(010)-oriented monoclinic Rb4Zr6CCl18 surface [C2/m], top layer Cl, then 2 Cl, from the bulk band edges; r²SCAN+rVV10; electron affinity 3.46 eV
(100)-oriented monoclinic SnI2 surface [C2/m], top layer I, then Sn, from the bulk band edges; HSE; electron affinity 4.00 eV
(21-30)-oriented trigonal SrBPO5 surface [P3121], top layer O (out of SrPO), then O, SrP (out of Sr2BP2O2), O (out of 3 O), O (out of BO2), O (out of SrPO), O, SrBP (out of Sr2BP2O2), BO2 (out of BO3), O, 3 O, O, BO (out of BO2) and SrPO, from the bulk band edges; HSE; electron affinity 0.71 eV
(010)-oriented orthorhombic DyMn2O5 surface [Pbam], top layer Dy, then 2 O, from the bulk band edges; r²SCAN+U (remark: 4f levels left out); electron affinity 2.80 eV